First-principles data

1. Na2CaP2O7 (sodium calcium pyrophosphate) (P-1): DFT-r2SCAN average electron effective mass 0.54 m_e
2. AsRbSe2 (C2/c): r2SCAN+rVV10 average electron effective mass 1.20 m_e
3. CaTi(PO4)2 (P-3m1): DFT-r2SCAN average electron effective mass 1.30 m_e
4. LaCrSe3 (Pnma): DFT-r2SCAN average electron effective mass 0.66 m_e
5. LiGdW2O8 (lithium gadolinium tungstate) (P2/c): DFT-r2SCAN average electron effective mass 6.20 m_e
6. Cl6Cs2Ta (Fm-3m): r2SCAN+rVV10 average electron effective mass 3.80 m_e
7. AlGaS5Sr2 (Cmc2_1): DFT-r2SCAN average electron effective mass 0.44 m_e
8. BaGa2O3S (Imm2): DFT-r2SCAN average electron effective mass 0.37 m_e
9. Cr3KO8 (C2/m): r2SCAN+U average electron effective mass 5.00 m_e
10. ordered W0.25Mo0.75Se2 (P-6m2): r2SCAN+rVV10 average electron effective mass 0.71 m_e
11. K3La2USe6 (C2/m): r2SCAN+rVV10 average electron effective mass 0.61 m_e
12. Cl6Na2Np (P4_2/mnm): r2SCAN+rVV10 average electron effective mass 29.00 m_e
13. Co2N (dicobalt nitride) (Pnnm): DFT-HSE06 average electron effective mass 0.79 m_e
14. CoWO3F2 (Cmcm): r2SCAN+U average electron effective mass 2.10 m_e
15. KO6P2Y (C2/c): DFT-r2SCAN average electron effective mass 1.10 m_e
16. Li3NdSe6Tb2 (C2/m): DFT-r2SCAN average electron effective mass 0.45 m_e
17. AlTaO4 (aluminum tantalate) (Pnc2): DFT-r2SCAN average electron effective mass 4.30 m_e
18. C16H8Ag2F6N2O4 (C2/c): r2SCAN+rVV10 average electron effective mass 3.50 m_e
19. Nb2O6Pd (C2/c): DFT-r2SCAN average electron effective mass 1.30 m_e
20. Li2SbSe4Tb (P2/m): DFT-r2SCAN average electron effective mass 0.35 m_e
21. ClHoO4W (C2/m): DFT-r2SCAN average electron effective mass 1.40 m_e
22. ordered Sr0.5Ca0.5N (C2/m): DFT-r2SCAN average electron effective mass 2.40 m_e
23. AgCsF6Fe (Pnma): r2SCAN+U average electron effective mass 27.00 m_e
24. AuBaS2SeY (Cmcm): r2SCAN+rVV10 average electron effective mass 0.97 m_e
25. RbPbIO6 (P6322): DFT-r2SCAN average electron effective mass 0.58 m_e
26. Br6CsNbTl (C2/c): r2SCAN+rVV10 average electron effective mass 6.40 m_e
27. FeNpO4 (P2_1/c): r2SCAN+U average electron effective mass 2.80 m_e
28. BiInO3 (bismuth indate) (Pnma): DFT-r2SCAN average electron effective mass 0.68 m_e
29. BiSc3(BO3)4 (R32): DFT-r2SCAN average electron effective mass 1.80 m_e
30. Ba3MoO9Sn2 (C2/m): r2SCAN+U average electron effective mass 3.10 m_e
31. ZnSbF5 (C2/c): DFT-r2SCAN average electron effective mass 5.10 m_e
32. Au3KSSe (P3m1): r2SCAN+rVV10 average electron effective mass 0.44 m_e